Formula & Case & Method & Remark & Infrared intensity (per cell, field normal to the surface) [km/mol] \\
\hline
low-cristobalite SiO$_2$(101) (single-silanol coverage: 4.9 nm⁻²) & band of the antisymmetric deformation of CH3 bonded to N (8 modes per cell) at the reacting site after the step O-SiMe3* + ZrCp(NMe2)3 → O-Zr(C5H5)(NMe2)2* + SiMe3(NMe2) (earlier: SiMe3(NMe2) binds at O-H and loses NMe2 as HNMe2), cell area 1.6 nm² & r2SCAN+rVV10 & not checked against measurements; the product may have lower forms & 18 \\